Th7Rh3 in P6_3mc, no. 186
functional: r²SCAN0
ΔHf: -0.77 eV per atom
experiment: formation enthalpy = -757.3 kJ/mol (hexagonal, 298 K)

CuP2 in P2_1/c, no. 14
functional: HSE
ΔHf: -0.19 eV per atom
experiment: formation enthalpy = -29 kcal/mol (298 K)